TlDy in #221
functional: DFT (PBEsol)
remark: doubtful: the cells may be in different spin or electronic states, so their differences needn't come from the stated change
density of states within about 0.4 eV of the Fermi level: 3.282 states/eV per atom
spin polarisation near the Fermi level: -79.71 %
largest spin moment on one atom: 4.620 μB

Ga$_5$In$_2$As$_6$Sb in #160, neutral Ga-on-In antisite defect (GaIn) (next to 4 As), 42-atom supercell, elemental reference states
functional: r2SCAN meta-GGA
formation energy: -0.3 eV